Computed values

| Compound | Symmetry | System | Theory | Remark | a_iso(¹⁷O) [MHz] | Anisotropic part b of the ¹⁷O hyperfine interaction (A∥ = a_iso + 2b) [MHz] | ¹⁷O NQCC [MHz] | Local spin population from Voronoi analysis [electrons] |
|---|---|---|---|---|---|---|---|---|
| polar orthorhombic hafnium dioxide | Pca21, no. 29 | O self-interstitial next to substitutional Ti on the Hf site, charge +1, spin 1/2, about C1 symmetry, nucleus: O with 3 Hf at 2.06 to 2.14 Å, 2.59 Å from the atom with the most spin | PBEsol on HSE06 geometries | this charge is never the stable one; the electron may be partly the host's own | -4.87 | -5.19 | 2.03 | 0.032 |